Task: estimate the RPBE//r²SCAN+rVV10 result for the reaction O(g) → O(surface) on initially clean Nb(110) after adsorption of 1.1 O atoms per nm² (A = 0.92 nm² per surface cell) (remark: r2SCAN+rVV10 missed its lab check).
Answer: mean reaction energy (from zero up to this coverage) -7.31 eV

Q: What does DFT (r2SCAN) give for In on Si's site at the threading edge (a-type) dislocation in SiC (space group P6₃mc) (4H polytype, b = 1/3⟨11-20⟩, line direction [0001], slip plane (1-100), lowest-energy core found, defect spacing 10.1 Å along the line) (remark: not checked against measurements)?
A: The transition level above the bulk valence band (0/-1, at the core) is 1.02 eV and the transition level above the bulk valence band (0/-1, in the bulk) is 0.19 eV.

Q: What does DFT (r2SCAN) give for an O atom (bonded to 3 Ga; 2.89 Å from the defect) at interstitial H (charge +1; as a hydroxyl; nearest metals Ga at 2.4 Å, Zn at 2.6 Å, Ga at 2.7 Å, Ga at 2.9 Å and Zn at 3.0 Å) in a-InGaZnO (In:Ga:Zn = 1:3:2) (remark: not checked against measurements; a learned potential made the glass; without the cell's charged background, about 0.2 eV higher per unit of positive charge; with the core hole its sign may differ)?
A: The initial-state O 1s binding-energy shift (relative to its element's mean in the defect-free film) is 1.09 eV and the initial-state O 1s binding-energy shift (relative to the same atom without the defect) is 0.09 eV.

Task: estimate the r²SCAN+rVV10 result for the band of the antisymmetric C-H stretch of CH3 bonded to O (4 modes per cell) at the reacting site after the step Si-H* + SiPh(OMe)3 → Si-SiPh(OMe)2* + MeOH on H-saturated Si(100)-2×1 (two H per dimer, one on each Si) (A_cell = 1.2 nm²) (remark: not checked against measurements; the product may have lower forms).
Answer: infrared intensity (per cell, field normal to the surface) 8.8 km/mol

Task: estimate the DFT (r2SCAN) result for Rh on Si's site in Si2CN4 (space group Aea2) (remark: the spin is unsure).
Answer: local moment on the Rh atom (charge +2, in its PAW sphere) 0.18 μB, local moment on the Rh atom (charge 0, in its PAW sphere) 0.50 μB, local moment on the Rh atom (charge -3, in its PAW sphere) 1.50 μB and local moment on the Rh atom (charge -4, in its PAW sphere) 0.86 μB

Q: What does HSE06 on r²SCAN geometries give for Y-doped cubic SrTiO₃ (Pm-3m) with 12.5% of the Sr sites substituted (2.1×10²¹ cm⁻³) (neutral dopants on a regular lattice, r2SCAN cell of the dopant-free crystal, SOC off) (remark: not checked against measurements; forms that distort the whole host were lower)?
A: The Fermi level above the conduction band edge is 0.267 eV.

Q: What does PBEsol ΔSCF on r²SCAN+rVV10 geometries give for a C atom (bonded to H and 2 C, and to Cu of the surface) of intact adsorbed hexafluoroacetylacetone (enol) on bare Cu(100) (coverage 0.99 per nm²) (remark: not checked against measurements)?
A: The core-level C 1s binding-energy shift (relative to C bonded to H and 2 C in gaseous Hhfac, after adding the adsorbate-free surface's work function) is -2.72 eV.

Q: What does ωB97M-V//r²SCAN+rVV10 give for the reaction Al* + 3 F* + 3 Hdmae(g) → Al vacancy + Al(dmae)3(g) + 3 HF(g) (dmae = 2-dimethylaminoethoxide) at a top Al atom (originally bonded to 6 F) on six-coordinate site of α-AlF₃(01-12) (A = 1.92 nm² per surface cell) (remark: r2SCAN+rVV10 missed its lab check on which materials etch)?
A: The overall reaction energy per atom removed is 5.22 eV.